[r2SCAN+rVV10] Zr-alloyed PbTiO3 perovskite with 4 Zr on the Ti sublattice per 8 formula units, one quasirandom cell, free-standing (stress-free), SG Cc (No. 9) (remark: not checked against measurements): average Pb–ligand bond length = 2.646 Å, shortest Pb bond length = 2.381 Å, effective co-ordination number of lead = 7.4, max. Pb displacement from ideal site = 0.54 Å, average Ti–ligand bond length = 1.926 Å, shortest Ti bond length = 1.812 Å